Computed values

YNi2Ga5 (space group Immm) by DFT-r2SCAN → mean atomic volume 16.0 Å³/atom
Ru5GaAl4 (space group P4/mmm, tetragonal) by DFT-r2SCAN → formation energy from the elements -0.64 eV per atom
BaAl2Si2 (space group P-3m1, trigonal) by DFT-r2SCAN → resistivity × MFP, worst axis 237 ×10⁻¹⁶ Ω m²
Sc5SbTe5 (space group C2/m, monoclinic) by r2SCAN+rVV10 → unscreened Drude plasma frequency ħω_p 3.13 eV, smallest principal value of unscreened ħω_p 2.75 eV, energy of the lowest-lying plasmon 16.48 eV, solar-weighted absorptance of an optically thick sample 64 %, visible transmittance T_vis at a film thickness of 10 nm 42 %, width of the energy range where the principal components of Re ε differ in sign 0.00 eV